r²SCAN with HSE06 band edges gives crystalline Ta$_{3}$AlN$_{4}$ on top of amorphous ZrO$_{2}$, with 2 O/nm² at the interface (remark: a learned potential made the glass; doubtful) a Φ$_{Bp}$ of 3.804 eV.

r²SCAN+rVV10 predicts that Ir (001) on lithium niobate-structured LiTaO$_{3}$ (10$\bar{1}$0) has an interface distance d$_{int}$ of 1.69 Å.

r²SCAN+rVV10 predicts that Zr$_{3}$Ge (110) grown on GdScO$_{3}$ (100) (remark: this method failed a lab check: work of separation) has a work of separation of 2.37 J/m2.

r²SCAN+rVV10 gives Ir$_{4}$Si$_{5}$ (100) grown on InAs (110) a closest atomic contact across the interface of 2.33 Å and an interface dipole potential step ΔV of 0.21 eV.

r²SCAN+rVV10 with HSE06 band edges predicts that WSSe monolayer (Se side down)/VTe$_{2}$ (remark: this method failed a lab check: a barrier's change between two contacts, against spectra) has a Φ$_{Bn}$ of 1.486 eV and a Φ$_{Bp}$ of 0.444 eV.

r²SCAN+rVV10 gives I4/mmm Bi2O2Se(103) on R-3m NaInSe2(10-14) a work of separation of 0.82 J/m2, a closest atomic contact across the interface of 2.23 Å and an interface dipole potential step ΔV of 0.01 eV.

r²SCAN+rVV10 predicts that F-43m AlAs(110) on I-42d CuInSe2(110), fit 2 has a work of separation of 0.64 J/m2, a minimum atom–atom separation across the interface of 2.33 Å and an interfacial dipole shift of -0.06 eV.

r²SCAN with HSE06 band edges gives a Pd$_{5}$In$_{3}$/GaSb (100) Schottky contact (remark: this method failed its lab check) a Φ$_{Bn}$ of 0.31 eV and a Φ$_{Bp}$ of 0.22 eV.

r2SCAN predicts that an ErSb/InGaAs$_{2}$ (110) Schottky contact has an interfacial energy σ of -0.39 J/m2.

r²SCAN+rVV10 with HSE06 band edges gives CuPd (110) on pseudobrookite-structured Ta$_{3}$N$_{5}$ (011) a Φ$_{Bn}$ of 0.25 eV.

r²SCAN+rVV10 with HSE06 band edges predicts that InAs (110) on top of AlAs (100) has a valence band offset ΔE$_{v}$ (positive if lower in AlAs) of 0.55 eV and a conduction band offset ΔE$_{c}$ (positive if lower in AlAs) of -1.14 eV.

r²SCAN with HSE06 band edges gives crystalline HfC on top of amorphous ZrO$_{2}$ (remark: a learned potential made the glass; doubtful) a Φ$_{Bp}$ of 3.393 eV.

r²SCAN with HSE06 band edges predicts that RhGa on CdS(0001) (remark: this method failed its lab check) has a Φ$_{Bn}$ of 0.42 eV and a Φ$_{Bp}$ of 1.75 eV.

HSE06 + spin-orbit coupling gives the AlAs$_{0.8125}$P$_{0.1875}$/AlAs$_{0.5625}$P$_{0.4375}$ interface grown on AlAs$_{0.8125}$P$_{0.1875}$(110) a conduction band offset ΔE$_{c}$ (positive if lower in AlAs$_{0.8125}$P$_{0.1875}$) of -0.072 eV, a valence band offset ΔE$_{v}$ (positive if lower in AlAs$_{0.5625}$P$_{0.4375}$) of 0.086 eV, a calculated bandgap of AlAs$_{0.8125}$P$_{0.1875}$ of 1.995 eV and a calculated bandgap of AlAs$_{0.5625}$P$_{0.4375}$ of 2.009 eV.

dielectric-dependent PBE0 predicts that MoS$_{2}$ monolayer with an amorphous Y$_{0.8}$Pr$_{0.2}$O$_{1.5}$ overlayer (remark: a learned potential made the glass; this method failed its lab check; 4f levels left out) has a calculated E$_{g}$ (insulator) of 5.431 eV.

r²SCAN+rVV10 with HSE06 band edges gives As$_{2}$Te$_{3}$ (001) on top of HfGeTe$_{4}$ (010) a valence band offset ΔE$_{v}$ (positive if lower in HfGeTe$_{4}$) of -0.06 eV and a conduction band offset ΔE$_{c}$ (positive if lower in HfGeTe$_{4}$) of -0.05 eV.

r²SCAN+rVV10 with HSE06 band edges predicts that I-42d CdSnP2(110) on P-4m2 InGaP2(100) [zincblende (110)] (remark: not checked against measurements) has a valence band offset ΔE$_{v}$ (positive if lower in InGaP$_{2}$) of 0.03 eV and a conduction band offset ΔE$_{c}$ (positive if lower in InGaP$_{2}$) of -0.55 eV.

r²SCAN+rVV10 with HSE06 band edges predicts that C2/m Al2O3(100) on P21/c La2Si2O7(001) has a valence band offset ΔE$_{v}$ (positive if lower in La$_{2}$Si$_{2}$O$_{7}$) of 0.33 eV and a conduction band offset ΔE$_{c}$ (positive if lower in La$_{2}$Si$_{2}$O$_{7}$) of 0.02 eV.

r²SCAN+rVV10 with HSE06 band edges predicts that P-3m1 SrZn2As2(0001) on P63/mmc MoS2(0001) has a valence band offset ΔE$_{v}$ (positive if lower in MoS$_{2}$) of 1.06 eV and a conduction band offset ΔE$_{c}$ (positive if lower in MoS$_{2}$) of 0.70 eV.

r²SCAN+rVV10 gives BiOCl monolayer/Au (111) an unrelaxed work of adhesion of 0.376 J/m2, a vertical distance between the monolayer and the surface of 3.052 Å, a contact work function of 5.259 eV and a vacuum-level shift ΔE$_{vac}$ upon sheet adsorption of -0.476 eV.

r2SCAN gives a TiB$_{2}$/4H-SiC (000$\bar{1}$) Schottky contact an interfacial energy σ of 1.42 J/m2.

r²SCAN with HSE06 band edges predicts that Au on 4H-SiC(0001) (remark: this method failed its lab check) has a Φ$_{Bn}$ of 1.72 eV and a Φ$_{Bp}$ of 1.41 eV. Measurements on Au on SiC (4H) find a Schottky barrier for electrons of 1.73 eV (n-type, typical height) and a Schottky barrier for holes of 1.63 eV ((0001) face, laterally homogeneous, extrapolated to n=1, I/V).

r²SCAN with HSE06 band edges predicts that Er5Si3 on Si(001), with segregated Mo (remark: this method failed its lab check; 4f levels left out) has a Φ$_{Bn}$ of 0.24 eV and a Φ$_{Bp}$ of 0.88 eV.

r²SCAN+rVV10 with HSE06 band edges predicts that cubic C (110) covered by Nb$_{2}$Se (001) (remark: this method failed a lab check: a barrier's change between two metals on one substrate) has a Φ$_{Bn}$ of 4.15 eV and a Φ$_{Bp}$ of 1.16 eV.